Calculated properties

PBEsol gives Ag2Mo2O7 (P-1) (-1% biaxial strain in the (100) plane) (remark: doubtful) a hole conductivity effective mass (directional harmonic mean) of 1.597 m_0.
BEEF-vdW gives CTe2 (Pbcn) (remark: doubtful) a hole conductivity effective mass (directional harmonic mean) of 0.780 m_0.
r2SCAN+SOC predicts that ZrAu3NaTe4 (P-42m) (remark: doubtful) has a hole conductivity effective mass (directional harmonic mean) of 0.581 m_0.
HSE06 gives Ga2ZnGeO6 (R3) (remark: doubtful) a hole conductivity effective mass (directional harmonic mean) of 2.433 m_0.
GLLB-SC predicts that AsSe2 (C2) has a hole conductivity effective mass (directional harmonic mean) of 0.580 m_0.
r2SCAN+D3(BJ) predicts that Al2GeSe (I-42d) (under biaxial strain of -2.4% in the (001) plane, other dimensions fixed) has a hole conductivity effective mass (directional harmonic mean) of 0.476 m_0, an energy relative to the unstrained structure of 13.44 meV atom⁻¹ and an average in-plane stress (tensile positive) of -3.920 GPa.
PBEsol predicts that MgCdS2 (P3m1) has a hole conductivity effective mass (directional harmonic mean) of 0.508 m_0.
r2SCAN+rVV10 predicts that wolframite-type WMgO4 (P2/c) (-0.5% biaxial strain parallel to (001)) (remark: doubtful) has a hole conductivity effective mass (directional harmonic mean) of 3.922 m_0.
PBEsol gives GeSe2 (P4_12_12) a hole conductivity effective mass (directional harmonic mean) of 0.572 m_0 and a median of the energy distribution of optical transitions of 3.885 eV.
r2SCAN+D3(BJ) predicts that C6H5BrN2 (P-1) (under 1 GPa pressure) (remark: doubtful) has a hole conductivity effective mass (directional harmonic mean) of 5.351 m_0.
r2SCAN+D3(BJ)-ATM gives C16H16N2S4 (P-1) (under 4 GPa pressure) (remark: doubtful) a hole conductivity effective mass (directional harmonic mean) of 4.813 m_0.
EV93 gives Cd2Pb3S5 (R3m) a hole conductivity effective mass (directional harmonic mean) of 1.136 m_0.
r2SCAN gives Au2KAsO4 (I222) a hole conductivity effective mass (directional harmonic mean) of 0.809 m_0, a Hill-averaged shear modulus GH of 6.68 GPa, an isotropic Young's modulus in the Voigt–Reuss–Hill (VRH) scheme of 18.82 GPa, a ν (Hill average) of 0.407 and a longitudinal sound velocity vl (polycrystalline) of 2.491 km/s.
r2SCAN gives K4Au2PBi (Amm2) (remark: doubtful) a hole conductivity effective mass (directional harmonic mean) of 1.211 m_0.
SCAN+rVV10 gives Ga2Zn2S2Se3 (P-3m1) a hole conductivity effective mass (directional harmonic mean) of 0.499 m_0.
N12 gives BiLaZn2O6 (R-3) (shear strain of +3.6% between the [11-20] and [1-100] directions) (remark: doubtful) a hole conductivity effective mass (directional harmonic mean) of 1.709 m_0.
LDA predicts that tetragonal TiBaO3 has a hole conductivity effective mass (directional harmonic mean) of 1.129 m_0.
PBEsol predicts that TiMnF6 (Fm-3m) (under biaxial strain of -1.5% in the (111) plane, other dimensions fixed) (remark: doubtful) has a hole conductivity effective mass (directional harmonic mean) of 1.320 m_0 and an energy relative to the unstrained structure of 4.970 meV atom⁻¹.
LDA predicts that Ba4Ga6O12S (I-43m) (remark: doubtful) has a hole conductivity effective mass (directional harmonic mean) of 8.388 m_0.
PBEsol predicts that ZrNa2TeO6 (R-3) has a hole conductivity effective mass (directional harmonic mean) of 2.909 m_0, a stiffness matrix element C11 of 258.2 GPa, a stiffness matrix element C12 of 74.89 GPa, a stiffness matrix element C13 of 84.40 GPa and a stiffness matrix element C33 of 227.5 GPa.
r2SCAN gives PtLiRbF6 (P-31c) (remark: doubtful) a hole conductivity effective mass (directional harmonic mean) of 7.567 m_0.
PBEsol gives Al2GeS (I-42d) a hole conductivity effective mass (directional harmonic mean) of 0.534 m_0, a Hill-averaged shear modulus GH of 32.26 GPa, an isotropic Young's modulus in the Voigt–Reuss–Hill (VRH) scheme of 83.25 GPa, a stiffness matrix element C11 of 91.22 GPa and a stiffness matrix element C12 of 55.75 GPa.
rVV10 predicts that LaK2SbTe3S (Pm) (remark: doubtful) has a hole conductivity effective mass (directional harmonic mean) of 1.144 m_0.
HSE06+D3 predicts that CdClI (P2_1/m) (+2.4% [001] uniaxial strain) (remark: doubtful) has a hole conductivity effective mass (directional harmonic mean) of 0.698 m_0.